Computed values

Task: estimate the G0W0@ωB97X-D3(BJ)//ωB97X-D3(BJ) result for gaseous SnH3(SMe) (name: trihydrido(methanethiolato)tin) (remark: not checked against measurements).
Answer: binding energy of occupied level 8 (counted from the highest, with levels of like energy grouped) 20.4 eV and binding energy of occupied level 9 (counted from the highest, with levels of like energy grouped) 24.2 eV

Q: What does DD-PBE0 on HSE06 geometries give for substitutional Ni on the Y site in cubic yttrium oxide (charge -2, spin 1/2, on the Y site with 6 O at a mean 2.28 Å, about C1 symmetry, nucleus: Ni with 3 O at 2.01 to 2.06 Å, part of the defect and with the most spin) (remark: transition-metal guests' couplings missed their lab check; the orbital term is left out, and may be large)?
A: The axial ⁶¹Ni hyperfine coupling b (A∥ = a + 2b) is 73.3 MHz.

Task: estimate the r²SCAN+rVV10 + harmonic transition-state theory on rescaled rev-vdW-DF2 geometries and vibrations result for outward diffusive transport of O at the mixed Ni–Si termination of NiSi(010) (axes b < a < c, the most weakly bound atom of an adsorbed layer of 10.4 O atoms/nm² (6 per cell), with the others left on the surface, from its most stable site 2.15 to 4.3 Å deep to that up to 2.15 Å deep) (remark: not checked against measurements).
Answer: log10 of the rate constant in s⁻¹ (200 °C) 9.2, log10 of the rate constant in s⁻¹ (300 °C) 9.8 and log10 of the rate constant in s⁻¹ (400 °C) 10.3

Task: estimate the r²SCAN on r²SCAN+rVV10 geometries result for a surface Zn atom (bonded to 4 O, and to Cl of the adsorbate; 1.2 Å below the adsorbate-free surface's top heavy atom) beside reacted TaCl5 (split into Cl4Ta (on O and Zn) and Cl (on Zn)) on hydroxylated wz-ZnO(0001) (5.6 μ-OH nm⁻²) (coverage 0.92 per nm²) (remark: the slab has an unscreened polarization field; other products may be lower).
Answer: Bader charge of Zn (ground state) 1.30 e and Bader charge of Zn (with the core hole, counting its charge) 1.87 e